Computed values

Calculations on NbOI$_2$-structured NbOI$_2$ in the monolayer limit (at -2% strain along the halogen-bridged axis with the other axis held, uniform polarization reversal at fixed lattice) with r2SCAN meta-GGA (remark: not checked against measurements) yield a ΔE$_{sw}$ of 24.78 meV per 8-atom cell.